## quartz (SiO2) (P3221), Cu at an interstitial site, charge +2, spin 1/2, about C1 symmetry, nucleus: O with 2 Si at 1.68 to 1.69 Å and 1 Cu at 1.89 Å, 1.89 Å from the atom with the most spin, mean of 2 alike
r²SCAN on HSE06 geometries results
remark: in a test radical the isotropic part was over 25% off the all-electron value
¹⁷O hyperfine coupling (Axx + Ayy + Azz)/3: -30.5 MHz
¹⁷O anisotropic hfi parameter (A∥ − a)/2: -13.1 MHz

## m-HfO2, Ti replacing Hf, charge -2, spin 1, about C1 symmetry, nucleus: O with 3 Hf at 2.10 to 2.18 Å and 1 Ti at 2.25 Å, 2.25 Å from the atom with the most spin
HSE06 results
¹⁷O hyperfine coupling (Axx + Ayy + Azz)/3: 1.96 MHz
¹⁷O anisotropic hfi parameter (A∥ − a)/2: -0.89 MHz
Voronoi spin population of the atom: 0.039 electrons
site-projected net spin of s character (PAW sphere): -0.001 electrons
PAW-sphere p spin population of the atom: 0.004 electrons